DFT results

compound	symmetry	case	functional	remark	result
Ti-Pd-Pt-In compound Ti3Pd2PtIn3	P-62m, no. 189	-	AM05	-	average DOS within approximately ±0.4 eV of the Fermi level 0.782 states/eV per atom; near-E_F spin polarization 1.72 %; maximum local spin moment 0.164 Bohr magnetons
Y-Rh compound Y3Rh	Pnma, no. 62	(1 0 0) surface, t_film = 7.1 Å	PBEsol	-	surface energy σ 1.29 J/m2
Ba3GeO	Pnma	(100) surface, 3.8 Å film	r2SCAN	-	electron affinity 1.99 eV
ZrNb2MoN4	P3m1	neutral Zr vacancy, 32-atom cell	r2SCAN+SOC	-	average DOS within approximately ±0.4 eV of the Fermi level 0.229 states/eV per atom
Ti8N4O	P-4m2, no. 115	Cl dopant on a N site (site 2 of 3), 1 of 8 replaced	HSE06	-	average DOS within approximately ±0.4 eV of the Fermi level 0.439 states/eV per atom
cubic Sc2O3	Ia-3	Ca substituting for Sc (site 1 of 2), 1 in 16	r2SCAN-L	doubtful: it includes the strain energy of another functional's geometry	substitution energy 4.03 eV
Au-Cu compound Au3Cu	R-3m, no. 166	(10-10) surface, t_film = 8.2 Å	r2SCAN	-	work function 5.06 eV
tin germanide (SnGe2)	I41/amd, no. 141	(1 0 1) surface, film thickness: 8.2 Å, termination: H	r2SCAN+SOC	-	computed minimum direct band gap 0.716 eV